Calculated properties

Calculations on a neutral antimony vacancy (next to 1 Al and 3 In) in In3AlAs2Sb2 [P1] (32-atom cell, from the pure elements) with DFT (PBEsol) yield a defect formation energy of 2.21 eV.
With r2SCAN meta-GGA, we obtain for a neutral titanium vacancy (3-fold site) in Ti8CN4 [R-3m] (26-atom cell, from the pure elements) a defect formation energy of 2.80 eV.